Calculated properties

Q: What does HSE06 ΔSCF on r²SCAN+rVV10 geometries give for an F atom (in F5W; bonded to W, and to Si of the surface) of reacted WF6 (split into F5W (on Ge and Si) and F (on Si)) on bare Si0.5Ge0.5(100) in the p(2×2) buckled-dimer reconstruction (at a coverage of 0.82/nm²) (remark: its lab check passed, but had no case like this; one random arrangement of the alloy; other products may be lower; less sure, as electrons probably drifted into a level that the hole pulls down)?
A: The F 1s core-level binding energy (CLBE, from the surface's pre-adsorption vacuum level, aligned to one measured peak) is 690.90 eV.

Q: What does r²SCAN ΔSCF on r²SCAN+rVV10 geometries give for a surface F atom (bonded to 2 Hf, and to Hf of the adsorbate; 2.0 Å below the adsorbate-free surface's top heavy atom) beside intact adsorbed Hf(NMe2)4 on amorphous HfO2 with a surface fluorine density of 6.7 nm⁻² (at a coverage of 0.84/nm²) (remark: its lab check passed, but had no case like this; one small patch, and a learned potential made the glass; the surface is metastable, as it has a lower form)?
A: The F 1s core-level binding energy (CLBE, from the surface's pre-adsorption vacuum level, aligned to one measured peak) is 691.22 eV.

Q: What does HSE06 ΔSCF on r²SCAN+rVV10 geometries give for an F atom (bonded to Zr of the surface) of intact adsorbed ClF3 on surface-hydroxylated m-ZrO2(-111) (4.5 OH_br/nm²) (at a coverage of 0.75/nm²) (remark: its lab check passed, but had no case like this; at best metastable, as a reacted form is lower)?
A: The F 1s core-level binding energy (CLBE, from the surface's pre-adsorption vacuum level, aligned to one measured peak) is 688.68 eV.

Q: What does r²SCAN ΔSCF on r²SCAN+rVV10 geometries give for an F atom (bonded to B) of intact adsorbed BF3 on uncovered, distorted (100) face of TaN in its cubic phase (at a coverage of 0.65/nm²) (remark: its lab check passed, but had no case like this; the thin slab distorts; the surface is metastable, as it has a lower form; the slab is probably too thin, so it may be 0.4 eV off)?
A: The F 1s core-level binding energy relative to EF (calibrated against one experimental peak) is 687.19 eV.

Q: What does PBEsol ΔSCF on r²SCAN+rVV10 geometries give for an F atom (bonded to Si of the surface; one of 2 alike) of reacted F2 (split into 2 × F (on Si)) on clean β-Si3N4(0001) surface (at a coverage of 0.67/nm²) (remark: its lab check passed, but had no case like this; the surface is metastable, as it has a lower form; other products may be lower)?
A: The F 1s core-level binding energy (CLBE, from the surface's pre-adsorption vacuum level, aligned to one measured peak) is 690.94 eV.

Q: What does PBEsol ΔSCF on r²SCAN+rVV10 geometries give for an F atom (bonded to 3 Pd of the surface) of the adsorbed product of the step WF6 → WF5* + F* on uncovered (111) face of palladium (at a coverage of 0.95/nm²) (remark: its lab check passed, but had no case like this; the product may have lower forms)?
A: The F 1s core-level binding energy relative to EF (calibrated against one experimental peak) is 682.11 eV.

Q: What does r²SCAN ΔSCF on r²SCAN+rVV10 geometries give for an F atom (in FS; bonded to S) of reacted SF6 (split into FS (on Ta) and 5 × F (on Ta)) on uncovered (110) face of tantalum (at a coverage of 0.81/nm²) (remark: its lab check passed, but had no case like this; other products may be lower)?
A: The F 1s core-level binding energy relative to EF (calibrated against one experimental peak) is 683.45 eV.

Q: What does HSE06 ΔSCF on r²SCAN+rVV10 geometries give for a surface F atom (bonded to Al; accepting an H bond from S; level with the adsorbate-free surface's top heavy atom; one of 5 alike) beside intact adsorbed EtSH on partially F-terminated AlN(0001) (three F to every four top Al atoms) (at a coverage of 1.00/nm²) (remark: its lab check passed, but had no case like this; the slab has an unscreened polarization field; the slab's own field lowers the top's lines by roughly 0.55 eV against the substrate's; a bond of the surface opens)?
A: The F 1s core-level binding energy (CLBE, from the surface's pre-adsorption vacuum level, aligned to one measured peak) is 690.43 eV.